Calculated properties

At the transition-state theory on optB88-vdW//r2SCAN+rVV10 level, the reaction HfCl4 → HfCl3* + Cl* on amorphous HfO2 with 6.7 F per nm² (1.19 nm² cell, gas at 10 Pa) (remark: r2SCAN+rVV10 missed its lab check on sticking probabilities; a lower path may exist; an unconfirmed saddle; one patch of a glass that a learned potential made; the saddle may be that of another motion; the slab has a lower form; with estimated vibrations) shows a log10 of the backward rate constant (s⁻¹) at 250 °C of 7.6. At the transition-state theory on rev-vdW-DF2//r2SCAN+rVV10 level, the reaction Hf(NMe2)4 → Hf(NMe2)3* + NMe2* (Hf(NMe2)4 = tetrakis(dimethylamido)hafnium) at a full inhibitor layer of benzoic acid (bound by PhCOOH → C7H5O2* + ½ H2; 2.0 per nm²) on bare W(110) surface (1.48 nm² cell, gas at 10 Pa) (remark: not checked against measurements; the inhibitors move aside, over an unknown barrier; with estimated vibrations) shows a log10 of the net rate per site in s⁻¹ at 150 °C, ignoring competing reactions of -26.0, a log10 of the net rate per site in s⁻¹ at 250 °C, ignoring competing reactions of -22.4 and a log10 of the net rate per site in s⁻¹ at 350 °C, ignoring competing reactions of -19.9. At the transition-state theory on rev-vdW-DF2//r2SCAN+rVV10 level, bis(ethylcyclopentadienyl)ruthenium adsorbed on a full inhibitor layer of 1,2-ethanedithiol (bound by ethanedithiol → C2H5S2* + ½ H2; 3.4 per nm²) on pristine (100) surface of TiN (1.78 nm² cell, gas at 10 Pa) (remark: not checked against measurements; the reference layer relaxed to a lower form; with estimated vibrations) shows a base-10 logarithm of the equilibrium fractional coverage of the intact adsorbate at 250 °C, without reactions of -7.6. According to transition-state theory on optB88-vdW//r2SCAN+rVV10, the reaction [C8H18O3P]* + Mo(CO)6 → [C8H18O3P]Mo(CO)5* + CO at a full inhibitor layer of octylphosphonic acid (bound by OctPO3H2 + OH* → PC8H18O3* + H2O; 4.1 per nm²), less one molecule per cell, on amorphous SiO2 with 4.1 OH per nm² (1.45 nm² cell, gas at 10 Pa) (remark: not checked against measurements; an unconfirmed saddle; one patch of a glass that a learned potential made; the reference layer relaxed to a lower form; the separated products may be too high; the slab has a lower form; with estimated vibrations) has a log10 of the net rate per site in s⁻¹ at 150 °C, ignoring competing reactions of -16.8, a log10 of the net rate per site in s⁻¹ at 250 °C, ignoring competing reactions of -13.7 and a log10 of the net rate per site in s⁻¹ at 350 °C, ignoring competing reactions of -11.5. At the transition-state theory on optB88-vdW//r2SCAN+rVV10 level, the reaction Ru(EtCp)2 → C14H17Ru* + H* (by C-H scission; Ru(EtCp)2 = bis(ethylcyclopentadienyl)ruthenium) at a full inhibitor layer of p-toluidine (bound by toluidine → C7H8N* + ½ H2; 1.9 per nm²) on bare Ru(0001) (1.57 nm² cell, gas at 10 Pa) (remark: not checked against measurements; assumes that the H is carried off; with estimated vibrations) shows a log10 of the net rate per site in s⁻¹ at 150 °C, ignoring competing reactions of -9.3, a log10 of the net rate per site in s⁻¹ at 250 °C, ignoring competing reactions of -7.8 and a log10 of the net rate per site in s⁻¹ at 350 °C, ignoring competing reactions of -6.8.